Simulation summary

Q: What does DFT-LDA give for ZrSnS₂Se₂ in P3m1, No. 156 (remark: doubtful: it includes the strain energy of another functional's geometry)?
A: The E_form is -1.07 eV per atom.

Task: estimate the DFT (PBE) result for HfZrO4 in Pc.
Answer: E_form -3.46 eV per atom

Task: estimate the DFT (PBEsol) result for Cs₂CdPbBr₃Cl₃ in R3̄m, No. 166 (superlattice, 2/2 stacking).
Answer: E_form -1.46 eV per atom

Task: estimate the DFT (PBEsol) result for LaCuSn in P63/mmc.
Answer: E_form -0.60 eV per atom